Simulation summary

r2SCAN predicts that an As dangling bond (backed by two Ga and one Al) with added NH2 near the interface of Al2O3 on As-terminated GaAs(001) (1.0 Å into the GaAs from interface 2, the lower As-terminated (001) face of GaAs against Al2O3) (remark: one site in one model; one charge is only metastable; a lower structure may be missing; the passivant also bonds to other atoms; includes a wider rearrangement of the stack; the same calculation in HSE06 missed its lab check) has a (+1/0) charge transition level above the VBM of GaAs of -1.78 eV.